DFT results

hydrogenated amorphous silicon nitride (SiN:H) with 20% H (modelled as Si44N62H26), reaction Si-H + H2O → Si-OH + H2 of one molecule with one Si-H bond, at one 1.48 Å bond picked as typical, with the attacked Si bonded to H at 1.48, N at 1.74, N at 1.75 and N at 1.78 Å, and the leaving H to 1 Si; r2SCAN+rVV10 (remark: not checked against measurements; the glass is a bond-switching model); energy of the molecule beside the bond before it reacts (relative to the free gas and the empty glass) -0.71 eV
organosilicate glass (SiCOH) with two methyl groups to three Si (modelled as Si27C18O45H54), reaction Si-CH3 + H2 → Si-H + CH4 of one molecule with one Si-CH3 bond, at one 1.84 Å bond picked as typical, with the attacked Si bonded to 3 O and 1 C, and the leaving C to 3 H and 1 Si at angles of 110°, 110° and 111° to the bond; r2SCAN on r2SCAN+rVV10 geometries (remark: not checked against measurements; the glass is a bond-switching model); energy of the molecule beside the bond before it reacts (relative to the free gas and the empty glass) -0.04 eV
borophosphosilicate glass (Si28B6P4O75, B:P:Si = 3:2:14), reaction Si-O + HF → Si-F + H-O of one molecule with one Si-O bond, attack on the Si of an SiO4 unit at one 1.63 Å bond chosen for a low saddle point, leaving O shared by 2 Si with a bridging angle of 126°; r2SCAN on r2SCAN+rVV10 geometries (remark: not checked against measurements; the glass is a bond-switching model); energy of the molecule beside the bond before it reacts (relative to the free gas and the empty glass) -0.16 eV
amorphous SiCN:H dielectric whose H atomic fraction is 21% (represented by Si46N32C26H28), reaction Si-C + H2O → Si-OH + H-C of one molecule with one Si-C bond, at one 1.92 Å bond picked for a low transition state, with the attacked Si bonded to 1 H, 1 N and 2 C, and the leaving C to 1 H and 3 Si at angles of 97°, 112° and 133° to the bond; r2SCAN+rVV10 (remark: not checked against measurements; the glass is a bond-switching model; this glass's gap and easiest reactions may be those of defects); energy of the molecule beside the bond before it reacts (relative to the free gas and the empty glass) -0.57 eV
OSG network (SiCOH) of composition Si32C16O48H32 whose bridging units are 25% CH2, reaction Si-C + H2 → Si-H + H-C of one molecule with one Si-C bond, site selected as typical, Si–C distance 1.88 Å, first shell of 2 O and 2 C for the attacked Si, 2 H and 2 Si for the leaving C, Si–C–neighbor angles 107°, 108°, 118°; PBE0-D3(BJ) on r2SCAN+rVV10 geometries (remark: not checked against measurements; the glass is a bond-switching model); energy of the molecule beside the bond before it reacts (relative to the free gas and the empty glass) -0.13 eV
amorphous SiO2 (OH/Si = 1/6, modeled as Si36O75H6), reaction Si-O + NH3 → Si-NH2 + H-O of one molecule with one Si-O bond, single typical site: bond length 1.61 Å, Si under attack with 4 O neighbors, departing O with 2 Si neighbors and a bond angle of 156°; r2SCAN+rVV10 (remark: not checked against measurements; the glass is a bond-switching model); energy of the molecule beside the bond before it reacts (relative to the free gas and the empty glass) -0.36 eV
amorphous phase of Si2N2O, reaction Si-N + H2 → Si-H + H-N of one molecule with one Si-N bond, one representative 1.69 Å bond, attacked Si coordinated by 1 O and 3 N, leaving N by 3 Si at 90° and 156° to that bond; rev-vdW-DF2 on r2SCAN+rVV10 geometries (remark: not checked against measurements; a learned potential made the glass); energy of the molecule beside the bond before it reacts (relative to the free gas and the empty glass) 0.34 eV
amorphous SiCN:H dielectric whose H atomic fraction is 39% (represented by Si36N22C28H54), reaction Si-N + H2 → Si-H + H-N of one molecule with one Si-N bond, one representative bond, length 1.77 Å, reacting Si center with 1 N and 3 C neighbors, departing N with 3 Si at 113° and 119° relative to the bond; r2SCAN on r2SCAN+rVV10 geometries (remark: not checked against measurements; the glass is a bond-switching model); energy of the molecule beside the bond before it reacts (relative to the free gas and the empty glass) -0.01 eV
amorphous Si40O40N18C10H14 cell representing SiOCN with 11 at.% H, reaction Si-N + HF → Si-F + H-N of one molecule with one Si-N bond, one representative 1.72 Å bond, attacked Si coordinated by 2 O and 2 N, leaving N by 3 Si at 118° and 118° to that bond; r2SCAN on r2SCAN+rVV10 geometries (remark: not checked against measurements; the glass is a bond-switching model); energy of the molecule beside the bond before it reacts (relative to the free gas and the empty glass) -0.16 eV
glassy phosphosilicate network of composition Si32P4O74 with 0.125 P atoms per Si, reaction P=O + H2O → P(OH)-OH of one molecule with one P=O bond, at a representative 1.45 Å P=O bond, attack at the P of the PO₄ unit with bonds of 1.45, 1.55, 1.55 and 1.59 Å, double-bond O linked to 1 P; rev-vdW-DF2 on r2SCAN+rVV10 geometries (remark: not checked against measurements; the glass is a bond-switching model); energy of the molecule beside the bond before it reacts (relative to the free gas and the empty glass) -0.47 eV
Si40C44H60 model of a-SiC:H at 42 at% H, reaction Si-Si + H2O → Si-OH + H-Si of one molecule with one Si-Si bond, at one 2.49 Å bond picked for a low product, with the attacked Si bonded to 1 H, 2 C and 1 Si, and the leaving Si to 3 C and 1 Si at angles of 98°, 107° and 135° to the bond; PBE0-D3(BJ) on r2SCAN+rVV10 geometries (remark: not checked against measurements; the glass is a bond-switching model); energy of the molecule beside the bond before it reacts (relative to the free gas and the empty glass) -0.21 eV
amorphous phase of Al2SiO5, reaction Si-O + H2O → Si-OH + H-O of one molecule with one Si-O bond, one site chosen for a low-lying TS, bond length 1.61 Å, attacked Si neighbors: 4 O, leaving O neighbors: 1 Si + 1 Al, Si–O–Al angle: 122°; PBE0-D3(BJ) on r2SCAN+rVV10 geometries (remark: not checked against measurements; a learned potential made the glass; other bonds change too; the search is unsure in glasses with a metal); energy of the molecule beside the bond before it reacts (relative to the free gas and the empty glass) -0.68 eV
H-free amorphous silicon oxycarbide with 9 at.% C (Si42C10O64 model), reaction Si-O + HCl → Si-Cl + H-O of one molecule with one Si-O bond, one typical bond, r = 1.67 Å, θ(Si–O–Si) = 131°, nearest neighbors of attacked Si: 3 O and 1 C, of leaving O: 2 Si; rev-vdW-DF2 on r2SCAN+rVV10 geometries (remark: not checked against measurements; the glass is a bond-switching model); energy of the molecule beside the bond before it reacts (relative to the free gas and the empty glass) -0.51 eV
fluorine-doped silicate glass (SiOF) with 7 at% F (Si36F8O68 supercell), reaction Si-F + HCl → Si-Cl + HF of one molecule with one Si-F bond, one site selected for low final-state energy, d(Si–F) = 1.58 Å, attacked Si with 1 F and 3 O neighbors, leaving F with 1 Si; PBE0-D3(BJ) on r2SCAN+rVV10 geometries (remark: not checked against measurements; the glass is a bond-switching model); energy of the molecule beside the bond before it reacts (relative to the free gas and the empty glass) -0.39 eV
amorphous carbon-doped silicon oxide (SiCOH) with a methyl/Si molar ratio of one third (represented by Si30C10O55H30), reaction Si-O + NH3 → Si-NH2 + H-O of one molecule with one Si-O bond, single typical site: bond length 1.62 Å, Si under attack with 4 O neighbors, departing O with 2 Si neighbors and a bond angle of 137°; r2SCAN+rVV10 (remark: not checked against measurements; the glass is a bond-switching model); energy of the molecule beside the bond before it reacts (relative to the free gas and the empty glass) -0.31 eV
amorphous SiO_x network with stoichiometry x = 1.5 (represented by Si44O66), reaction Si-Si + NH3 → Si-NH2 + H-Si of one molecule with one Si-Si bond, attack on Si bonded to 3 O and 1 Si at one representative 2.33 Å bond, displacing Si bonded to 1 O and 3 Si at 104°, 108° and 114° to the breaking bond; rev-vdW-DF2 on r2SCAN+rVV10 geometries (remark: not checked against measurements; the glass is a bond-switching model; other bonds change too); energy of the molecule beside the bond before it reacts (relative to the free gas and the empty glass) -0.20 eV
amorphous HfAl2O5, reaction Al-O + NH3 → Al-NH2 + H-O of one molecule with one Al-O bond, at one 1.85 Å bond picked as typical, with the attacked Al bonded to 5 O, and the leaving O to 3 Al at angles of 100° and 131° to the bond; PBE0-D3(BJ) on r2SCAN+rVV10 geometries (remark: not checked against measurements; a learned potential made the glass; other bonds change too; the search is unsure in glasses with a metal); energy of the molecule beside the bond before it reacts (relative to the free gas and the empty glass) 0.68 eV
amorphous SiO2 of low density, reaction Si-O + H2O → Si-OH + H-O of one molecule with one Si-O bond, at one 1.63 Å bond picked for a low transition state and for a low product, with the attacked Si bonded to 4 O, and the leaving O to 2 Si at an angle of 160° to the bond; r2SCAN on r2SCAN+rVV10 geometries (remark: not checked against measurements; the glass is a bond-switching model); energy of the molecule beside the bond before it reacts (relative to the free gas and the empty glass) -0.39 eV
amorphous CaMgSi2O6, reaction Si-O + H2O → Si-OH + H-O of one molecule with one Si-O bond, at one 1.91 Å bond picked for a low product, with the attacked Si bonded to 5 O, and the leaving O to 2 Si and 1 Mg at angles of 93° and 138° to the bond; rev-vdW-DF2 on r2SCAN+rVV10 geometries (remark: not checked against measurements; a learned potential made the glass; other bonds change too; the search is unsure in glasses with a metal); energy of the molecule beside the bond before it reacts (relative to the free gas and the empty glass) -0.44 eV
amorphous SiO_x network with stoichiometry x = 1.75 (represented by Si40O70), reaction Si-Si + H2O → Si-OH + H-Si of one molecule with one Si-Si bond, at one 2.35 Å bond picked for a low product and as typical, with the attacked Si bonded to 3 O and 1 Si, and the leaving Si to 3 O and 1 Si at angles of 102°, 103° and 132° to the bond; rev-vdW-DF2 on r2SCAN+rVV10 geometries (remark: not checked against measurements; the glass is a bond-switching model); energy of the molecule beside the bond before it reacts (relative to the free gas and the empty glass) -0.53 eV
amorphous Si28B24N54C8H10 cell representing SiBCN with 8 at.% H, reaction Si-C + HBr → Si-Br + H-C of one molecule with one Si-C bond, scission of one 1.93 Å bond chosen for its low-lying transition state, with 3 N and 1 C around the attacked silicon and 2 B and 2 Si around the leaving carbon, whose other bonds lie 95°, 112° and 129° from it; r2SCAN+rVV10 (remark: not checked against measurements; the glass is a bond-switching model; this glass's gap and easiest reactions may be those of defects); energy of the molecule beside the bond before it reacts (relative to the free gas and the empty glass) -0.56 eV
Si-rich a-SiN:H with 13 at.% H (Si52N56H16 model), reaction Si-Si + H2O → Si-OH + H-Si of one molecule with one Si-Si bond, attack on Si bonded to 3 N and 1 Si at one representative 2.34 Å bond, displacing Si bonded to 2 N and 2 Si at 98°, 118° and 121° to the breaking bond; r2SCAN+rVV10 (remark: not checked against measurements; the glass is a bond-switching model); energy of the molecule beside the bond before it reacts (relative to the free gas and the empty glass) 0.65 eV
amorphous phase of HfSiO4, reaction Si-O + H2O → Si-OH + H-O of one molecule with one Si-O bond, single typical site: bond length 1.62 Å, Si under attack with 4 O neighbors, departing O with 2 Si neighbors and a bond angle of 133°; r2SCAN on r2SCAN+rVV10 geometries (remark: not checked against measurements; a learned potential made the glass; the search is unsure in glasses with a metal); energy of the molecule beside the bond before it reacts (relative to the free gas and the empty glass) -0.23 eV
amorphous GeS2, reaction Ge-S + HF → Ge-F + H-S of one molecule with one Ge-S bond, at one 2.26 Å bond picked as typical, with the attacked Ge bonded to 4 S, and the leaving S to 2 Ge at an angle of 82° to the bond; rev-vdW-DF2 on r2SCAN+rVV10 geometries (remark: not checked against measurements; a learned potential made the glass); energy of the molecule beside the bond before it reacts (relative to the free gas and the empty glass) 0.06 eV
amorphous phase of Hf2Si2O5N2, reaction Hf-N + H2O → Hf-OH + H-N of one molecule with one Hf-N bond, one representative reaction site, 2.12 Å bond, target Hf linked to 3 O and 2 N, leaving-group N linked to 1 Si and 2 Hf at 99° and 135° to that bond; r2SCAN on r2SCAN+rVV10 geometries (remark: not checked against measurements; a learned potential made the glass; the search is unsure in glasses with a metal); energy of the molecule beside the bond before it reacts (relative to the free gas and the empty glass) 0.46 eV
amorphous phase of Ta2O5, reaction Ta-O + H2 → Ta-H + H-O of one molecule with one Ta-O bond, single reaction site chosen for low E_TS and low E_product, 1.98 Å bond, first shell of attacked Ta: 5 O, of leaving O: 2 Ta, θ(Ta–O–Ta) = 105°; r2SCAN on r2SCAN+rVV10 geometries (remark: not checked against measurements; a learned potential made the glass; the search is unsure in glasses with a metal); energy of the molecule beside the bond before it reacts (relative to the free gas and the empty glass) 0.04 eV
amorphous phase of MgSiO3, reaction Si-O + NH3 → Si-NH2 + H-O of one molecule with one Si-O bond, at a representative 1.62 Å Si–O bond, attacked Si coordinated by 4 O, leaving O by 1 Si and 3 Mg at 80°, 128° and 139° to the bond; r2SCAN+rVV10 (remark: not checked against measurements; a learned potential made the glass; other bonds change too; the search is unsure in glasses with a metal; counted from a lower form of the glass); energy of the molecule beside the bond before it reacts (relative to the free gas and the empty glass) 0.92 eV